First-principles data

formula  space group  system  method  remark  binding energy of one added Sc atom [eV]
tetragonal SrNb4O6  P4/mmm  scandium interstitial  r²SCAN  with one Nb atom pushed out of its site, with the framework broken  -0.47
monoclinic Gd2W4O15  P21/c  scandium interstitial  r²SCAN  with the framework broken  1.68
c-Zr3N4  I-43d  interstitial Sc  r²SCAN  may include the filling of a band, for that concentration alone, with the framework broken  -1.22